| formula | symmetry | case | method | remark | result | experiment |
|---|---|---|---|---|---|---|
| cubic CaSiO3 perovskite | - | - | r2SCAN | - | theoretical direct band gap 5.876 eV | - |
| Sc2O3 | No. 148 | - | HSEsol | - | theoretical direct band gap 5.917 eV | Sc2O3 (Ia-3): band gap = 6.0 eV (approximate) |
| Rh4NiCu5 | No. 156 | - | MACE-MPA-0 (machine-learned potential) | - | average volume per atom 13 A^3/atom | - |
| SrCa2WN4 | Pmn21 | - | r2SCANh | - | theoretical bandgap 3.7 eV | - |
| Mg5SSeTe3 | No. 160 | -2.4% uniaxial deformation along [1-100] | optB88-vdW | - | theoretical direct band gap 1.710 eV | - |
| YCu2O4 | No. 88 | +3% (001) biaxial strain, out-of-plane dimension fixed | vdW-DF2 | - | degree of spin polarisation around EF 26.55 %; largest local magnetic moment (spin contribution) 0.252 μB | - |
| C28H32ZnO9 | No. 5 | - | r2SCAN+D4 | doubtful: it includes the strain energy of another functional's geometry | ΔEf -0.4 eV per atom | - |
| MgHg2Be2Te5 | No. 160 | pressure: 3 GPa | HSE06 | - | theoretical bandgap 1.5 eV | - |